Computed values

rutile GeO2, N on the O site next to As on the Ge site
functional: HSE
donor level (+/0) above Ev: 1.54 eV
donor level (+/0) below Ec: 2.20 eV

Yb2O2Se [P-3m1], (0001) facet, top layer O, then Yb
functional: r²SCAN
outward displacement of the outermost O atoms relative to the slab centre: 0.04 angstrom

2H-MoS2 [P63/mmc], P on the S site next to Cl on the S site
functional: r²SCAN
Eb ((Cl_S-P_S)⁰ formed from Cl_S⁺ + P_S⁻, positive means attraction): 0.47 eV
Eb ((Cl_S-P_S)⁻ formed from Cl_S⁰ + P_S⁻, positive means attraction): 0.03 eV

Pt5InSi [P4/mmm], neutral vacancy on the Pt sublattice, 1a position, fractional coordinates 0, 0, 0, platinum-rich environment
functional: r²SCAN
unrelaxed E_form: 0.73 eV
change in total magnetic moment: 0.0 Bohr magnetons

Y5Rh4Ir [P4/mmm], (110) facet, top layer Y5Rh4Ir, then Y5Rh4Ir
functional: r²SCAN
outward displacement of the outermost Y atoms relative to the slab centre: 0.06 angstrom
outward displacement of the outermost Rh atoms relative to the slab centre: -0.21 angstrom
outward displacement of the outermost Ir atoms relative to the slab centre: -0.18 angstrom

BaV13O18 [P1], neutral vacancy on the O sublattice, 1a position, fractional coordinates 0.41, 0.46, 0.78, oxygen-rich environment
functional: r²SCAN+U
energy of formation: 5.61 eV

YNi4As2 [P42/mnm], dilute Mn solute
functional: r²SCAN
remark: it replaces Ni
enthalpy of dissolution per solute atom at saturation: 0.69 eV
volume change: 5.0 Å³ per solute atom
solute magnetic moment: 3.5 Bohr magnetons

Sr2HfS4 [Pbam], (111) facet, top layer 2 S, then Sr, from the bulk band edges
functional: r²SCAN+rVV10
VBM depth below vacuum: 4.45 eV

CdAl4Sb4S [R3m], Er on the Cd site, at the chemical potential limit most favorable to the defect
functional: r²SCAN+rVV10 with HSE06 band edges
remark: further charges may be stable
midgap formation energy: 1.41 eV

full-Heusler Fe2VGa, (111) facet, top layer Fe, then Ga
functional: r²SCAN
work function: 3.69 eV

GeTa2O6 [Cc], Cl on the O site, 4a site at (0.42, 0.42, 0.08)
functional: r²SCAN with HSE06 band edges
unpaired electron count at charge +1: 0.00
unpaired electron count at charge 0: 1
unpaired electron count at charge -1: 0.00

CuZn2GaTe4 [I-42m], neutral vacancy on the Cu sublattice, Cu-rich chemical potentials
functional: r²SCAN+rVV10
unrelaxed E_form: 0.55 eV

HfZr5C6 [C2/m], (010) facet, top layer Zr2C2, then HfZrC2
functional: r²SCAN
work function: 3.36 eV

monoclinic HfO2 [P21/c], Al on Hf's site next to interstitial H
functional: HSE
Eb (Fermi level in the middle of the gap, positive means attraction): 0.79 eV
Eb (Fermi level at the conduction band minimum, positive means attraction): 0.03 eV
Eb (neutral defects, positive means attraction): 5.39 eV

YAB (YAl3(BO3)4) [R32], N on the O site, reduced coordinates (0.41, 0, 0.5), position 9e
functional: DD-RSH-CAM
acceptor level (0/-) above Ev: 4.33 eV
acceptor level (0/-) below Ec: 5.31 eV

bixbyite Sc2O3, Cl interstitial migration, q = -1
functional: r²SCAN
remark: In r2SCAN a form with the displaced host atom further from the guest, or the host further rearranged, lies up to 0.6 eV below the lowest compact form
3D migration barrier: 1.77 eV

α-quartz SiO2 [P3221], Mg on the Si site next to Hf on the Si site
functional: PBE0
Eb ((Hf_Si-Mg_Si)⁻ formed from Hf_Si⁰ + Mg_Si⁻, positive means attraction): 0.56 eV
Eb ((Hf_Si-Mg_Si)²⁻ formed from Hf_Si⁰ + Mg_Si²⁻, positive means attraction): -0.05 eV

Ba5Sb3 [P63/mcm], (0001) surface, ending in half a plane of Ba over Ba3Sb3
functional: r²SCAN+rVV10
work function: 1.56 eV

alpha-MgSO4, (112) facet, top layer O, then O and O, from the bulk band edges
functional: r²SCAN
EA: 1.99 eV

MgGeTeO6 [P-31c], Mg vacancy, in equilibrium with the phases into which the crystal would decompose
functional: r²SCAN with HSE06 band edges
midgap formation energy: 4.08 eV

MgCrO4 [Cmcm], (112) facet, top layer O, then O, from the bulk band edges
functional: HSE
VBM depth below vacuum: 9.13 eV

Li2Nb4O11 [C2/m], (40-1) facet, top layer O, then Li (out of LiO), half a plane of Nb, 2 O, O (out of LiO) and Nb, from the bulk band edges
functional: HSE
EA: 4.14 eV

sinoite (Si2N2O), N-on-O antisite next to a N-on-O antisite
functional: HSE
metastable acceptor level (0/-) above Ev: 2.75 eV
metastable acceptor level (0/-) below Ec: 3.85 eV
metastable double acceptor level (-/2-) above Ev: 2.69 eV
metastable double acceptor level (-/2-) below Ec: 3.92 eV

rutile SnO2 [P42/mnm], Ga on the Sn site next to F on the O site
functional: HSE
Eb (Fermi level at the valence band maximum, positive means attraction): 0.13 eV
Eb (Fermi level in the middle of the gap, positive means attraction): 0.79 eV
Eb (Fermi level at the conduction band minimum, positive means attraction): 0.79 eV
Eb (neutral defects, positive means attraction): 2.95 eV